Calculated properties

crystal & symmetry & method & remark & result & measured \\
\hline
Li₃Sc₃Te₂O₁₂ & R3, No. 146 & HSE06 & - & computed minimum vertical gap between the valence and conduction bands 4.99 eV & - \\
MgCoO₂ & P4/mmm, No. 123 & r2SCAN+U & - & computed minimum vertical gap between the valence and conduction bands 3.24 eV & - \\
K4CrAgAs2 & Pmma & r2SCAN+rVV10 & - & computed minimum vertical gap between the valence and conduction bands 0.96 eV & - \\
PNH₃Cl₃ & Pmn2₁, No. 31 & r2SCAN+rVV10 & - & computed minimum vertical gap between the valence and conduction bands 3.79 eV & - \\
CoFe₃O₆ & P1̄, No. 2 & HSE06 & - & computed minimum vertical gap between the valence and conduction bands 2.57 eV; density ρ 4.91 g cm⁻³; E_hull (compound itself excluded from the hull) 51 meV/atom & - \\
Na₃PtH₅ & Imm2, No. 44 & HSE06 & - & computed minimum vertical gap between the valence and conduction bands 1.60 eV & - \\
MgCoSe2 & R3m & HSE06 & - & computed minimum vertical gap between the valence and conduction bands 3.22 eV & - \\
BaAu2Se2 & P41212 & HSE06 & - & computed minimum vertical gap between the valence and conduction bands 2.05 eV & - \\
NdHO & Pnma & HSE06 & 4f levels left out & computed minimum vertical gap between the valence and conduction bands 4.17 eV & - \\
Fe₅O₈ & C2/m, No. 12 & r2SCAN & - & computed minimum vertical gap between the valence and conduction bands 0.62 eV & - \\
NbI₄ & P2₁/c, No. 14 & HSE06 & - & computed minimum vertical gap between the valence and conduction bands 1.24 eV & - \\
CsOsO₃F₃ & R3̄m, No. 166 & r2SCAN+rVV10 & - & computed minimum vertical gap between the valence and conduction bands 2.98 eV & - \\
MgHfF₆ & Fm3̄m, No. 225 & HSE06 & - & computed minimum vertical gap between the valence and conduction bands 9.75 eV & - \\
Re₂TeSe₃ & P1̄, No. 2 & HSE06 & - & computed minimum vertical gap between the valence and conduction bands 1.60 eV & - \\
Ag₃WO₃F₃ & R3, No. 146 & HSE06 & - & computed minimum vertical gap between the valence and conduction bands 3.64 eV & - \\
kesterite Cu₂CdGeS₄ & - & HSE06 & - & computed minimum vertical gap between the valence and conduction bands 1.76 eV; density ρ 4.52 g cm⁻³; E_hull (compound itself excluded from the hull) 16 meV/atom & Cu2CdGeS4 (orthorhombic, Pmn21): band gap 2.05 eV, density 4.6 g/cm³ (from X-ray cell) \\
CdAsO₂Cl & P2₁, No. 4 & HSE06+D3 & - & computed minimum vertical gap between the valence and conduction bands 3.99 eV; density ρ 5.08 g cm⁻³; E_hull (compound itself excluded from the hull) 0 meV/atom & - \\
cubic K₂GeF₆ & - & HSE06 & - & computed minimum vertical gap between the valence and conduction bands 8.73 eV; density ρ 3.04 g cm⁻³ & density 3.01 g/cm³ (cubic) \\
TaSiICl₇ & Pm, No. 6 & HSE06 & - & computed minimum vertical gap between the valence and conduction bands 2.30 eV & - \\
TlPdSb₂O₈ & Immm, No. 71 & r2SCAN & - & computed minimum vertical gap between the valence and conduction bands 0.59 eV & - \\
Li₄Cu₂PdO₅ & Pmmm, No. 47 & r2SCAN & - & computed minimum vertical gap between the valence and conduction bands 1.59 eV & - \\
Li₄TeO₅ & P1̄, No. 2 & HSE06 & - & computed minimum vertical gap between the valence and conduction bands 5.08 eV; computed fundamental gap including spin–orbit effects 4.90 eV & - \\
SrHI & P4/nmm, No. 129 & HSE06 & - & computed minimum vertical gap between the valence and conduction bands 4.45 eV & - \\
Ac₂HfN₂Se₂ & I4/mmm, No. 139 & r2SCAN+rVV10 & - & computed minimum vertical gap between the valence and conduction bands 1.47 eV & - \\
BrCl & Cmcm, No. 63 & r2SCAN+rVV10 & - & computed minimum vertical gap between the valence and conduction bands 2.07 eV & - \\
TlI-type AgCl & - & HSE06 & - & computed minimum vertical gap between the valence and conduction bands 3.52 eV & AgCl (phase not stated): smallest direct gap 5.46 eV (4.2 K, exciton peak plus binding energy, optical absorption) \\
Ag₂Ca(CO₃)₂ & R3̄, No. 148 & HSE06 & - & computed minimum vertical gap between the valence and conduction bands 3.79 eV & - \\
Mo(OH)₃ & P1, No. 1 & PBE & - & computed minimum vertical gap between the valence and conduction bands 0.98 eV & - \\
Li4BeN2 & R-3m & HSE06 & - & computed minimum vertical gap between the valence and conduction bands 3.65 eV; density ρ 1.68 g cm⁻³; E_hull (compound itself excluded from the hull) -6 meV/atom & - \\
tetragonal YOCl & P4/nmm, No. 129 & HSE06 & - & computed minimum vertical gap between the valence and conduction bands 6.49 eV & - \\
Cs₇Fe₃O₈ & P1, No. 1 & r2SCAN+rVV10 & - & computed minimum vertical gap between the valence and conduction bands 1.64 eV & - \\
Sr2VMoO6 & P21/c & r2SCAN+U & - & computed minimum vertical gap between the valence and conduction bands 0.80 eV & - \\